DFT results

Y2Bi2O7 in C222_1 was studied in DFT-r2SCAN, where its density equals 7.45 g/cm3, its energy relative to competing phases equals 3 meV per atom and its atomization energy per atom equals 5.34 eV per atom.
Within DFT-r2SCAN, CaAlBO4 in P2_1 is found to have a density of 2.94 g/cm3 and an atomization energy per atom of 6.40 eV per atom.
SrBi2O2F4 in I4/mmm was studied in r2SCAN+rVV10, where its density equals 7.40 g/cm3, its energy relative to competing phases equals 22 meV per atom and its atomization energy per atom equals 4.56 eV per atom.
Fe7MoP8Se8 in P1 was studied in DFT-r2SCAN, where its density equals 6.25 g/cm3, its energy relative to competing phases equals 102 meV per atom and its atomization energy per atom equals 3.91 eV per atom.